DFT results

According to r²SCAN, ZrGe (P21/m, #11) has a calculated band-gap energy of 0.00 eV. In experiments on ZrGe (Pnma), the band gap is 0 eV (metallic, no gap).